Relaxed structures from a DFT study of Nb on Si's site at the 90° Shockley partial in Si (Fd-3m)

They can include metastable forms and reference structures, such as a clean host or a free molecule. Learned potentials proposed many of the starting structures, and made any amorphous part.

The defect in the dipole's cell (NbSi575, net moment 1 μB), relaxed in r2SCAN:
576
Lattice="18.8602 -18.9094 0.0129 21.0645 18.9094 -0.0214 0 0 15.3992" pbc="T T T"
Si 21.824 -15.347 0.014
Si 21.736 -12.989 0.013
Si 17.282 -12.21 0.01
Si 23.921 -12.159 0.015
Si 10.546 -9.878 0.008
Si 17.26 -9.844 0.011
Si 23.901 -9.817 0.016
Si 19.487 -9.056 0.014
Si 19.523 -6.696 0.017
Si 26.134 -6.698 0.018
Si 8.262 -5.883 0.006
Si 15.072 -5.901 0.007
Si 21.752 -5.903 0.019
Si 28.344 -5.935 0.048
Si 15.171 -3.534 0.009
Si 21.857 -3.546 0.022
Si 3.679 -2.755 0.011
Si 17.446 -2.76 0.014
Si 24.092 -2.755 0.022
Si 17.74 -0.411 0.021
Si 24.313 -0.401 0.027
Si 1.074 0.397 0.011
Si 19.979 0.398 0.01
Si 20.258 2.748 0.016
Si 26.984 2.744 0.019
Si 7.337 2.793 0.001
Si 13.743 2.893 0.022
Si 29.327 3.383 0.009
Si 22.506 3.548 0.019
Si 15.954 3.598 0.014
Si 29.355 5.795 0.006
Si 16.019 5.932 0.014
Si 22.617 5.906 0.011
Si 31.598 6.625 -0.014
Si 18.228 6.708 0.008
Si 24.86 6.685 0.015
Si 11.649 9.061 0.001
Si 18.253 9.054 0.005
Si 24.894 9.051 0.004
Si 13.862 9.801 0.033
Si 27.131 9.828 0.009
Si 20.459 9.85 -0.002
Si 20.425 12.206 -0.011
Si 27.106 12.205 -0.004
Si 22.633 12.998 -0.011
Si 22.535 15.356 -0.019
Si 28.404 -3.591 0.072
Si 30.61 -2.872 0.142
Si 3.342 -0.396 0.07
Si 7.627 0.43 0.069
Si 26.543 0.422 0.107
Si 13.85 12.126 0.069
Si 13.348 0.611 0.269
Si 31.069 -0.6 0.547
Si 11.133 0.616 1.258
Si 33.275 -0.598 1.605
Si 11.722 -3.426 1.807
Si 10.576 2.868 1.763
Si 16.309 -16.151 1.918
Si 18.512 -15.349 1.931
Si 18.416 -12.992 1.932
Si 25.023 -12.957 1.926
Si 13.89 -12.263 1.928
Si 20.625 -12.2 1.935
Si 13.892 -9.869 1.925
Si 20.597 -9.844 1.936
Si 27.189 -9.819 1.916
Si 16.132 -9.067 1.938
Si 29.408 -9.098 1.936
Si 9.433 -9.046 1.935
Si 22.805 -9.043 1.942
Si 16.169 -6.691 1.943
Si 22.837 -6.693 1.944
Si 9.437 -6.639 1.926
Si 18.417 -5.911 1.944
Si 25.051 -5.91 1.942
Si 11.69 -5.827 1.867
Si 4.834 -3.532 1.941
Si 33.74 -2.879 1.904
Si 20.772 -2.754 1.948
Si 14.06 -2.704 1.914
Si 23.243 0.409 1.946
Si 37.673 0.396 1.861
Si 16.968 2.747 1.943
Si 4.072 2.763 1.929
Si 23.6 2.754 1.946
Si 32.721 3.372 1.907
Si 19.193 3.544 1.944
Si 6.223 3.61 1.905
Si 12.71 3.728 1.927
Si 32.714 5.789 1.907
Si 19.299 5.899 1.934
Si 25.978 5.893 1.943
Si 12.736 6.036 1.938
Si 28.252 6.619 1.948
Si 14.955 6.725 1.941
Si 21.522 6.699 1.935
Si 8.341 6.768 1.867
Si 28.269 9.023 1.93
Si 21.559 9.059 1.926
Si 17.159 9.844 1.928
Si 23.782 9.85 1.926
Si 17.125 12.188 1.92
Si 23.758 12.215 1.918
Si 19.314 12.991 1.914
Si 25.982 13.011 1.92
Si 19.211 15.342 1.896
Si 21.395 16.147 1.901
Si 21.056 18.503 1.896
Si 29.41 -6.78 1.951
Si 31.606 -6.024 2.017
Si 25.14 -3.559 1.952
Si 18.521 -3.548 1.951
Si 27.353 -2.79 1.989
Si 7.058 -2.704 1.952
Si 14.53 -0.375 2.016
Si 20.999 -0.398 1.958
Si 27.581 -0.433 1.988
Si 4.473 0.416 1.992
Si 16.75 0.395 1.971
Si 30.371 2.628 2.01
Si 25.887 3.527 1.961
Si 14.965 9.049 1.951
Si 31.583 -3.703 2.069
Si 6.788 -0.337 2.103
Si 29.799 0.316 2.278
Si 11.234 -0.342 3.466
Si 34.249 0.333 3.611
Si 36.56 -0.416 3.747
Si 9.465 3.685 3.698
Si 15.061 -13.015 3.847
Si 26.09 -9.069 3.848
Si 12.778 -9.034 3.842
Si 12.796 -6.634 3.824
Si 10.661 -2.649 3.754
Si 1.085 0.404 3.821
Si 33.982 2.697 3.803
Si 13.684 2.781 3.834
Si 36.204 3.528 3.818
Si 9.449 6.01 3.77
Si 31.608 6.63 3.843
Si 18.244 9.034 3.848
Si 20.45 9.839 3.85
Si 27.153 9.861 3.847
Si 20.42 12.196 3.838
Si 27.149 12.254 3.839
Si 16.026 12.959 3.849
Si 22.624 12.99 3.839
Si 22.52 15.347 3.827
Si 18.109 16.148 3.818
Si 19.639 -16.146 3.856
Si 21.826 -15.342 3.864
Si 21.731 -12.992 3.861
Si 17.285 -12.216 3.856
Si 23.923 -12.194 3.86
Si 10.549 -9.874 3.856
Si 17.263 -9.851 3.858
Si 23.891 -9.851 3.862
Si 19.489 -9.062 3.862
Si 19.525 -6.702 3.865
Si 26.098 -6.742 3.864
Si 28.313 -6.042 3.87
Si 15.058 -5.873 3.867
Si 21.749 -5.905 3.869
Si 8.325 -5.803 3.859
Si 28.336 -3.736 3.887
Si 34.818 -3.606 3.85
Si 15.131 -3.496 3.876
Si 21.852 -3.55 3.871
Si 8.311 -3.387 3.851
Si 3.655 -2.763 3.855
Si 24.076 -2.757 3.873
Si 17.426 -2.747 3.879
Si 3.322 -0.403 3.856
Si 17.708 -0.396 3.944
Si 24.285 -0.402 3.869
Si 13.431 0.424 3.909
Si 19.968 0.4 3.912
Si 26.502 0.379 3.866
Si 26.982 2.708 3.899
Si 20.264 2.75 3.872
Si 7.291 2.895 3.857
Si 15.904 3.541 3.864
Si 22.512 3.551 3.87
Si 29.355 5.819 3.905
Si 16 5.889 3.861
Si 22.625 5.913 3.86
Si 18.211 6.684 3.857
Si 24.87 6.699 3.862
Si 11.642 6.772 3.859
Si 11.643 9.092 3.868
Si 24.909 9.072 3.851
Si 13.864 9.805 3.877
Si 13.853 12.127 3.901
Si 30.474 -2.884 4.003
Si 29.323 3.419 3.961
Si 7.699 0.605 4.121
Si 29.917 -0.631 4.488
Si 9.902 0.608 5.125
Si 27.728 -0.614 5.571
Si 10.441 2.852 5.631
Si 11.712 -3.435 5.74
Si 33.441 -0.426 5.654
Si 37.691 0.396 5.674
Si 8.355 6.751 5.72
Si 19.221 15.346 5.745
Si 21.096 18.512 5.724
Si 16.296 -16.155 5.769
Si 18.504 -15.357 5.781
Si 18.412 -12.998 5.785
Si 25.021 -12.942 5.799
Si 13.942 -12.208 5.774
Si 20.621 -12.207 5.788
Si 20.59 -9.851 5.79
Si 13.918 -9.832 5.766
Si 27.197 -9.825 5.769
Si 22.798 -9.057 5.787
Si 29.403 -9.062 5.804
Si 9.432 -9.046 5.783
Si 16.154 -9.048 5.782
Si 16.187 -6.681 5.782
Si 22.824 -6.71 5.794
Si 29.407 -6.739 5.816
Si 9.436 -6.645 5.781
Si 31.616 -6.011 5.83
Si 18.433 -5.906 5.791
Si 25.035 -5.939 5.79
Si 11.684 -5.832 5.762
Si 25.1 -3.603 5.8
Si 4.818 -3.548 5.772
Si 18.54 -3.548 5.794
Si 27.31 -2.893 5.794
Si 33.715 -2.792 5.757
Si 7.027 -2.706 5.767
Si 14.021 -2.697 5.824
Si 20.792 -2.75 5.801
Si 21.064 -0.4 5.818
Si 4.306 0.409 5.812
Si 23.302 0.409 5.813
Si 16.953 2.743 5.796
Si 4.073 2.774 5.778
Si 23.6 2.759 5.798
Si 19.185 3.54 5.793
Si 25.875 3.532 5.804
Si 32.861 3.506 5.765
Si 6.23 3.632 5.801
Si 12.655 3.583 5.761
Si 12.702 5.929 5.77
Si 19.296 5.898 5.785
Si 25.974 5.9 5.791
Si 32.786 5.879 5.762
Si 14.921 6.676 5.782
Si 21.521 6.694 5.784
Si 28.23 6.671 5.799
Si 14.951 9.009 5.787
Si 21.557 9.054 5.775
Si 28.259 9.055 5.779
Si 17.151 9.812 5.77
Si 23.781 9.844 5.775
Si 17.132 12.155 5.755
Si 23.751 12.208 5.764
Si 19.314 12.988 5.759
Si 25.974 12.997 5.763
Si 21.406 16.15 5.753
Si 31.595 -3.688 5.87
Si 6.518 -0.372 5.878
Si 16.584 0.403 5.867
Si 30.638 2.678 5.862
Si 14.262 -0.336 5.958
Si 31.262 0.37 6.089
Si 9.809 -0.372 7.31
Si 10.409 -2.68 7.596
Si 36.727 -0.41 7.636
Si 26.799 0.339 7.582
Si 34.52 0.369 7.563
Si 9.461 3.677 7.591
Si 9.44 6.001 7.647
Si 19.635 -16.148 7.71
Si 21.824 -15.346 7.716
Si 15.073 -12.996 7.706
Si 21.737 -12.988 7.714
Si 17.294 -12.201 7.712
Si 23.922 -12.157 7.716
Si 10.553 -9.862 7.709
Si 17.267 -9.835 7.713
Si 23.904 -9.814 7.716
Si 12.789 -9.051 7.694
Si 19.494 -9.049 7.716
Si 26.111 -9.031 7.695
Si 12.819 -6.666 7.674
Si 19.532 -6.689 7.722
Si 26.14 -6.69 7.714
Si 8.262 -5.882 7.706
Si 15.076 -5.896 7.709
Si 21.762 -5.896 7.723
Si 28.35 -5.922 7.74
Si 28.412 -3.575 7.746
Si 34.827 -3.64 7.65
Si 8.185 -3.508 7.695
Si 15.173 -3.53 7.711
Si 21.871 -3.538 7.73
Si 3.679 -2.754 7.713
Si 17.449 -2.757 7.718
Si 24.11 -2.742 7.726
Si 17.747 -0.409 7.731
Si 24.471 -0.402 7.675
Si 1.07 0.398 7.718
Si 19.99 0.398 7.726
Si 20.262 2.748 7.72
Si 27.04 2.704 7.688
Si 34.018 2.705 7.693
Si 7.335 2.793 7.701
Si 13.74 2.893 7.723
Si 29.347 3.447 7.722
Si 22.511 3.547 7.722
Si 36.225 3.548 7.688
Si 15.951 3.599 7.715
Si 29.365 5.84 7.705
Si 16.018 5.933 7.713
Si 22.619 5.906 7.712
Si 31.614 6.648 7.687
Si 11.643 6.744 7.691
Si 18.226 6.71 7.708
Si 24.862 6.686 7.714
Si 11.646 9.069 7.701
Si 18.252 9.055 7.702
Si 24.894 9.052 7.703
Si 13.866 9.789 7.708
Si 27.13 9.833 7.708
Si 20.458 9.853 7.698
Si 13.861 12.109 7.715
Si 20.425 12.208 7.689
Si 27.105 12.208 7.695
Si 16.038 12.933 7.671
Si 22.632 13.001 7.69
Si 22.535 15.359 7.683
Si 18.117 16.135 7.668
Si 30.627 -2.863 7.829
Si 3.339 -0.395 7.774
Si 7.622 0.43 7.768
Si 13.343 0.611 7.971
Si 31.158 -0.604 8.247
Si 11.129 0.616 8.959
Si 33.335 -0.62 9.309
Si 11.721 -3.425 9.507
Si 10.574 2.868 9.463
Si 16.316 -16.148 9.631
Si 18.518 -15.344 9.637
Si 18.422 -12.986 9.636
Si 25.024 -12.953 9.627
Si 13.902 -12.248 9.63
Si 20.631 -12.192 9.638
Si 13.899 -9.858 9.626
Si 20.607 -9.834 9.638
Si 27.192 -9.812 9.616
Si 16.139 -9.059 9.639
Si 29.405 -9.085 9.643
Si 9.434 -9.041 9.637
Si 22.818 -9.028 9.643
Si 29.421 -6.759 9.645
Si 16.175 -6.684 9.645
Si 22.86 -6.675 9.648
Si 9.438 -6.636 9.626
Si 18.424 -5.905 9.646
Si 25.083 -5.882 9.643
Si 11.69 -5.824 9.568
Si 4.833 -3.532 9.643
Si 33.772 -2.908 9.59
Si 14.059 -2.702 9.613
Si 20.784 -2.747 9.649
Si 21.073 -0.397 9.644
Si 27.703 -0.353 9.636
Si 23.359 0.396 9.61
Si 37.688 0.398 9.602
Si 23.629 2.748 9.635
Si 4.072 2.765 9.63
Si 16.967 2.752 9.644
Si 32.749 3.405 9.611
Si 19.192 3.547 9.643
Si 25.917 3.502 9.629
Si 6.223 3.612 9.606
Si 12.708 3.729 9.627
Si 32.73 5.813 9.609
Si 19.298 5.902 9.634
Si 25.991 5.877 9.626
Si 12.735 6.036 9.636
Si 28.254 6.634 9.648
Si 14.953 6.729 9.638
Si 21.522 6.701 9.634
Si 8.342 6.773 9.569
Si 28.269 9.032 9.63
Si 14.963 9.053 9.642
Si 21.558 9.06 9.626
Si 17.159 9.843 9.626
Si 23.782 9.851 9.626
Si 17.125 12.185 9.616
Si 23.757 12.215 9.619
Si 19.314 12.99 9.614
Si 25.981 13.011 9.621
Si 19.212 15.341 9.601
Si 21.395 16.148 9.607
Si 21.066 18.505 9.617
Si 31.642 -6.094 9.673
Si 31.634 -3.797 9.699
Si 18.53 -3.542 9.653
Si 25.178 -3.524 9.659
Si 7.057 -2.704 9.653
Si 27.41 -2.744 9.68
Si 14.527 -0.374 9.715
Si 4.472 0.417 9.694
Si 16.745 0.399 9.672
Si 30.412 2.687 9.695
Si 6.787 -0.337 9.804
Si 29.982 0.379 9.949
Si 11.232 -0.342 11.166
Si 34.19 0.302 11.361
Si 9.465 3.686 11.398
Si 12.778 -9.033 11.543
Si 12.795 -6.633 11.524
Si 10.66 -2.649 11.454
Si 36.525 -0.422 11.468
Si 1.094 0.408 11.535
Si 33.966 2.678 11.514
Si 13.683 2.782 11.532
Si 36.191 3.519 11.523
Si 9.45 6.01 11.469
Si 31.607 6.633 11.544
Si 24.876 6.688 11.549
Si 18.241 9.037 11.549
Si 24.912 9.064 11.545
Si 27.153 9.859 11.55
Si 20.416 12.196 11.541
Si 27.148 12.252 11.541
Si 22.622 12.988 11.54
Si 22.517 15.345 11.532
Si 18.104 16.146 11.522
Si 19.646 -16.14 11.561
Si 21.833 -15.333 11.566
Si 15.055 -13.022 11.551
Si 21.741 -12.979 11.562
Si 17.281 -12.218 11.558
Si 23.936 -12.174 11.561
Si 10.55 -9.873 11.557
Si 17.264 -9.852 11.559
Si 23.913 -9.823 11.563
Si 19.491 -9.059 11.562
Si 26.119 -9.031 11.55
Si 19.532 -6.699 11.564
Si 26.146 -6.685 11.569
Si 28.384 -5.98 11.595
Si 15.058 -5.872 11.566
Si 21.759 -5.898 11.568
Si 8.324 -5.804 11.56
Si 28.416 -3.642 11.598
Si 34.817 -3.622 11.558
Si 15.131 -3.494 11.575
Si 21.865 -3.542 11.571
Si 8.31 -3.388 11.551
Si 3.654 -2.764 11.558
Si 17.426 -2.745 11.576
Si 24.096 -2.745 11.573
Si 3.327 -0.404 11.563
Si 17.723 -0.395 11.631
Si 24.366 -0.4 11.569
Si 13.428 0.424 11.607
Si 19.993 0.398 11.586
Si 26.605 0.405 11.589
Si 20.272 2.75 11.564
Si 27.007 2.736 11.588
Si 7.292 2.895 11.557
Si 15.902 3.548 11.563
Si 22.522 3.545 11.556
Si 29.357 5.825 11.6
Si 15.996 5.898 11.563
Si 22.629 5.909 11.553
Si 18.209 6.687 11.557
Si 11.643 6.772 11.558
Si 11.644 9.092 11.567
Si 13.868 9.797 11.577
Si 20.448 9.84 11.55
Si 13.861 12.114 11.601
Si 16.03 12.948 11.551
Si 30.749 -2.896 11.653
Si 29.339 3.432 11.658
Si 7.701 0.605 11.82
Nb 29.093 -1.08 11.87
Si 9.904 0.608 12.825
Si 33.203 -0.468 13.342
Si 10.443 2.852 13.33
Si 11.712 -3.436 13.44
Si 37.672 0.389 13.379
Si 8.356 6.751 13.419
Si 21.085 18.511 13.428
Si 16.29 -16.16 13.47
Si 18.499 -15.357 13.482
Si 18.411 -12.997 13.485
Si 25.023 -12.94 13.499
Si 13.914 -12.235 13.474
Si 20.622 -12.203 13.488
Si 13.905 -9.851 13.465
Si 20.596 -9.845 13.489
Si 27.199 -9.824 13.47
Si 16.143 -9.06 13.48
Si 29.404 -9.068 13.502
Si 9.431 -9.049 13.483
Si 22.807 -9.045 13.487
Si 16.18 -6.689 13.48
Si 22.84 -6.695 13.492
Si 29.423 -6.745 13.539
Si 9.436 -6.647 13.482
Si 18.427 -5.911 13.487
Si 25.057 -5.912 13.493
Si 11.683 -5.834 13.462
Si 18.536 -3.551 13.488
Si 25.14 -3.569 13.49
Si 4.819 -3.55 13.473
Si 20.787 -2.751 13.493
Si 27.355 -2.804 13.536
Si 33.712 -2.796 13.46
Si 7.028 -2.707 13.467
Si 14.02 -2.697 13.522
Si 21.064 -0.4 13.499
Si 4.315 0.41 13.513
Si 23.301 0.413 13.487
Si 30.576 2.533 13.532
Si 16.954 2.745 13.491
Si 4.076 2.775 13.478
Si 23.598 2.762 13.492
Si 32.794 3.441 13.463
Si 19.188 3.538 13.485
Si 25.87 3.538 13.494
Si 6.233 3.634 13.5
Si 12.656 3.582 13.459
Si 32.754 5.832 13.461
Si 12.704 5.927 13.468
Si 19.297 5.897 13.481
Si 25.972 5.903 13.487
Si 14.92 6.685 13.488
Si 21.524 6.69 13.479
Si 28.232 6.66 13.501
Si 14.946 9.021 13.501
Si 28.26 9.047 13.482
Si 21.558 9.051 13.473
Si 17.149 9.813 13.476
Si 23.782 9.837 13.471
Si 17.126 12.155 13.466
Si 23.752 12.202 13.463
Si 19.309 12.988 13.463
Si 25.974 12.995 13.464
Si 19.211 15.345 13.45
Si 21.399 16.149 13.455
Si 31.637 -6.053 13.553
Si 31.616 -3.75 13.607
Si 6.524 -0.372 13.579
Si 27.566 -0.44 13.644
Si 30.843 0.11 13.607
Si 16.588 0.404 13.554
Si 14.265 -0.336 13.652
Si 9.812 -0.372 15.01
Si 34.409 0.339 15.202
Si 10.41 -2.681 15.296
Si 36.651 -0.415 15.311
Si 9.462 3.677 15.29
Si 9.441 6 15.346
Si 19.635 -16.149 15.407
Si 15.058 -13.011 15.402
Si 12.782 -9.062 15.392
Si 26.108 -9.037 15.395
Si 12.815 -6.674 15.372
Si 34.807 -3.632 15.369
Si 8.186 -3.509 15.395
Si 33.985 2.681 15.379
Si 36.198 3.533 15.383
Si 11.646 6.739 15.388
Si 16.029 12.941 15.383
Si 18.099 16.137 15.37
